Simulation summary

crystal & space group & system & functional & remark & result \\
\hline
lanthanum interstitial in amorphous Ti$_{35}$Al$_{15}$N$_{50}$ & - & largest interstitial voids as initial sites, relaxed, arithmetic mean over sites & r2SCAN & a learned potential made the glass & Bader charge of La at its equilibrium site 1.74 e; Bader atomic volume of La in the relaxed resting position 18.7 Å³; La magnetic moment at the energy minimum 0 μB; d$_{min}$(La–X) at rest, X = any neighbouring atom 2.38 Å \\
orthorhombic Ni$_{2}$Si & Pnma & La incorporated on the Ni sublattice (La$_{\mathrm{Ni}}$), most stable of the symmetry-inequivalent sites & r2SCAN & - & QTAIM atomic charge q(La) 1.10 e; local magnetic moment on La 0 μB; relaxation volume ΔV$_{rel}$ 25.8 Å³; d$_{min}$(La-Ni) 2.66 Å; d$_{min}$(La-Si) 2.73 Å \\